With optB86b-vdW, we obtain for GaPb₇Sn (P312, no. 149) (remark: doubtful) a Pb₇Sn₂–Pb₇Ga₂ mixing energy (P3̄1m endmembers as reference) of -9.002 meV atom⁻¹.